{"compound": "α-quartz SiO2", "system": "nitrogen-aluminum pair (N_{O}–Al_{Si}), charge +1, spin 1/2, about C1 symmetry, nucleus: O with 1 N at 1.34 Å and 1 Si at 1.73 Å, 1.34 Å from the atom with the most spin", "method": "PBEsol on HSE06 geometries", "Fermi contact hyperfine coupling a_iso of ¹⁷O [MHz]": -14.5, "anisotropic ¹⁷O hyperfine coupling constant b (A∥ = a + 2b) [MHz]": -48.8, "electric quadrupole interaction constant eQV_zz/h of O-17 [MHz]": -12.4, "Voronoi atomic spin population ρ [electrons]": 0.282}
{"compound": "monoclinic HfO2", "space_group": "P21/c", "system": "P on Hf's site, charge 0, spin 1/2, about C1 symmetry, nucleus: O with 1 P at 1.57 Å and 2 Hf at 2.21 to 2.29 Å, 1.57 Å from the atom with the most spin", "method": "PBEsol on HSE06 geometries", "remark": "this charge is never the stable one", "Fermi contact hyperfine coupling a_iso of ¹⁷O [MHz]": -43.8, "anisotropic ¹⁷O hyperfine coupling constant b (A∥ = a + 2b) [MHz]": -13.8, "electric quadrupole interaction constant eQV_zz/h of O-17 [MHz]": -5.54, "Voronoi atomic spin population ρ [electrons]": 0.080}